DFT results

Calculations on Cs4PoSe (P4/mmm) with r²SCAN+rVV10 yield an energy of formation of -1.20 eV per atom.
Calculations on V2W (P-3m1) with r²SCAN yield an energy of formation of -0.06 eV per atom.
With r²SCAN+rVV10, we obtain for C44H26 (P-1) an energy of formation of 0.02 eV per atom.
With r²SCAN+rVV10, we obtain for K3ScP2 (Ibam) an energy of formation of -0.83 eV per atom.
With r²SCAN, we obtain for ScMnRu (Imma) an energy of formation of -0.38 eV per atom.
Calculations on Ba3Sr2Ca2 (C2/m) with r²SCAN yield an energy of formation of 0.02 eV per atom.
With r²SCAN+rVV10, we obtain for TlInSnBr4 (Cmcm) an energy of formation of -0.74 eV per atom.
Calculations on CsRbCuF4 (Cmcm) with r²SCAN+U yield an energy of formation of -2.55 eV per atom.
Calculations on RhCu2Sn4 (R-3m) with r²SCAN yield an energy of formation of -0.10 eV per atom.
With r²SCAN, we obtain for Ti6Mn5Fe (Immm) an energy of formation of -0.14 eV per atom.
Calculations on Ni4Pd5 (I4/mmm) with r²SCAN yield an energy of formation of 0.02 eV per atom.
Calculations on Cs4V2O3S4 (Pnma) with r²SCAN+rVV10 yield an energy of formation of -1.90 eV per atom.
With r²SCAN+rVV10, we obtain for C20O2I2F8 (P21/c) an energy of formation of -0.42 eV per atom.
Calculations on KLuTa6Cl18 (R3) with r²SCAN yield an energy of formation of -1.75 eV per atom.
Calculations on Pd5Cu6Zn (Immm) with r²SCAN yield an energy of formation of -0.17 eV per atom.
With r²SCAN, we obtain for Ce5SmN6 (C2/m) an energy of formation of -1.71 eV per atom.